Simulation summary

crystal & space group & case & theory & remark & result \\
\hline
Hf$_5$Ga$_3$ & P6$_3$/mcm & -2.4% biaxial strain in the (0001) plane & PET-MAD-S 1.6 (machine-learned potential) & - & elastic strain energy 20.73 meV per atom; direction-averaged in-plane stress σ$_{ip}$ (positive for tension) -7.332 GPa \\
HfTi$_3$N$_4$ & Cmmm & +1% biaxial strain in the (100) plane & GFN1-xTB (tight binding) & - & elastic strain energy 2.918 meV per atom; direction-averaged in-plane stress σ$_{ip}$ (positive for tension) 4.059 GPa \\
Mn$_4$GaAlB$_4$ & Cmmm & +1% biaxial strain in the (010) plane & MACE-MPA-0 (machine-learned potential) & - & elastic strain energy 2.077 meV per atom; direction-averaged in-plane stress σ$_{ip}$ (positive for tension) 3.590 GPa \\
LaScB$_2$O$_6$ & R$\bar{3}$ & -0.75% uniaxial strain along [11-20] & GGA-PBEsol & - & elastic strain energy 0.339 meV per atom; uniaxial stress (tension positive) -1.105 GPa \\
In$_2$Ga$_2$SSe$_3$ & P3m1 & +2% biaxial strain in the (0001) plane, other dimensions held & PBE+D4 & - & elastic strain energy 6.313 meV per atom; direction-averaged in-plane stress σ$_{ip}$ (positive for tension) 1.840 GPa \\
Si$_2$CGe & Pm & -2.25% biaxial strain in the (001) plane, other dimensions held & PET-MAD-S 1.6 (machine-learned potential) & - & elastic strain energy 15.38 meV per atom; direction-averaged in-plane stress σ$_{ip}$ (positive for tension) -7.705 GPa \\
lithium hexafluorostannate (Li$_2$SnF$_6$) & P$\bar{3}$1m & +1% uniaxial strain along [11-20] & r²SCAN & - & elastic strain energy 0.288 meV per atom; uniaxial stress (tension positive) 0.881 GPa \\
Hf$_4$ZrCN$_4$ & R3m & -2% biaxial strain in the (0001) plane & PET-MAD-S 1.6 (machine-learned potential) & - & elastic strain energy 11.97 meV per atom; direction-averaged in-plane stress σ$_{ip}$ (positive for tension) -8.222 GPa \\
MgZn3O4 & Cm & +3.6% shear strain between [010] and [100] & LDA & - & elastic strain energy 1.846 meV per atom; shear stress component 1.452 GPa \\
Cu$_2$NF & P$\bar{4}$m2 & +1.2% uniaxial strain along [110] & SevenNet-0 (machine-learned potential) & - & elastic strain energy -0.004 meV per atom; uniaxial stress (tension positive) -0.034 GPa \\
ruthenia (RuO$_2$) & P4$_2$/mnm & +1.2% biaxial strain in the (001) plane & PET-MAD-S 1.6 (machine-learned potential) & - & elastic strain energy 3.582 meV per atom; direction-averaged in-plane stress σ$_{ip}$ (positive for tension) 4.493 GPa \\
titanium(III) nitride (TiN) & - & +1.6% uniaxial strain along [111] & PET-OMAD-S (machine-learned potential) & - & elastic strain energy 2.595 meV per atom; uniaxial stress (tension positive) 5.550 GPa \\
chalcopyrite CuGaSe2 & I-42d & -1.2% biaxial strain in the (001) plane & GGA-PBEsol & - & elastic strain energy 1.721 meV per atom; direction-averaged in-plane stress σ$_{ip}$ (positive for tension) -1.036 GPa \\
wurtzite indium monoantimonide & P6$_3$mc & +1.5% shear strain between [1-100] and [11-20] & PET-OMAD-S+D3(BJ) (machine-learned potential) & - & elastic strain energy 0.321 meV per atom; shear stress component 0.228 GPa \\
B2 TiRu & Pm-3m & +1.2% biaxial strain in the (111) plane & MACE-MPA-0 (machine-learned potential) & - & elastic strain energy 4.240 meV per atom; direction-averaged in-plane stress σ$_{ip}$ (positive for tension) 3.820 GPa \\
InGa$_5$P$_3$As$_3$ & Cm & -2.25% biaxial strain in the (001) plane, other dimensions held & PET-OMat-S (machine-learned potential) & - & elastic strain energy 11.77 meV per atom; direction-averaged in-plane stress σ$_{ip}$ (positive for tension) -3.800 GPa \\
Zn6GaAl3O12 & Cm & -1% uniaxial strain along [001] & MACE-MPA-0 (machine-learned potential) & - & elastic strain energy 0.426 meV per atom; uniaxial stress (tension positive) -1.230 GPa \\
SrLaGaO4 & I4mm & +2% uniaxial strain along [110] & GGA-PBEsol & - & elastic strain energy 2.750 meV per atom; uniaxial stress (tension positive) 3.468 GPa \\
CuSnO$_2$ & P4mm & +3% uniaxial strain along [001] & PBE+D3(BJ) & doubtful & elastic strain energy -0.272 meV per atom \\
HfNb$_2$V$_3$N$_6$ & P3m1 & +2% uniaxial strain along [11-20], other dimensions held & SevenNet-0 (machine-learned potential) & - & elastic strain energy -8.924 meV per atom; uniaxial stress (tension positive) 2.644 GPa \\
ZnSnN2 & R3m & -2% biaxial strain in the (0001) plane & r2SCAN+rVV10 & - & elastic strain energy 11.86 meV per atom; direction-averaged in-plane stress σ$_{ip}$ (positive for tension) -7.152 GPa \\
In$_3$Ga$_2$Sb$_5$ & R3m & +0.75% biaxial strain in the (0001) plane & GGA-PBEsol & - & elastic strain energy 0.999 meV per atom; direction-averaged in-plane stress σ$_{ip}$ (positive for tension) 0.679 GPa \\
α-quartz SiO2 & P3221 & +2% uniaxial strain along [0001] & GGA-PBEsol & - & elastic strain energy 1.148 meV per atom; uniaxial stress (tension positive) 1.755 GPa \\
CoCu & P-6m2 & -1.6% biaxial strain in the (11-20) plane & MEAM (force field) & - & elastic strain energy 5.348 meV per atom; direction-averaged in-plane stress σ$_{ip}$ (positive for tension) -4.601 GPa \\